| compound | symmetry | theory | bulk modulus [GPa] |
|---|---|---|---|
| trigonal W$_5$AlN$_6$ | P3m1 | PBEsol | 296 |
| monoclinic GaPS2Se2 | C2 | PBEsol | 23 |
| rhombohedral PbBi$_2$ZrO$_6$ | R3 | MACE-MPA-0 (machine-learned potential) | 54 |
| LiAg2Ga3O6 | C2/m | PBEsol | 140 |
| tetragonal WRuCo$_2$ | P4/mmm | BEEF-vdW | 276 |
| tetragonal Mg$_2$Pd$_3$Zn | P4/mmm | HSE06 | 111 |
| monoclinic ZrTeS$_4$ | C2/m | PET-OMAD-S+D3(BJ) (machine-learned potential) | 42 |
| monoclinic ZrTiGe$_2$Si$_2$ | C2 | PBEsol | 134 |